| Compound | Space group | Method | Result |
|---|---|---|---|
| tetragonal LaAg5In2 | P4/mmm, no. 123 | r²SCAN | ρ_calc 8.77 g/cm^3; signed distance to the hull of all other phases (positive above) 131 meV atom⁻¹; cohesion energy 3.01 eV atom⁻¹; total density of states (TDOS) at EF 0.36 per eV per atom |
| Fe8Si | R-3 | r²SCAN | magnetic moment per atom 2.25 μ_B/atom |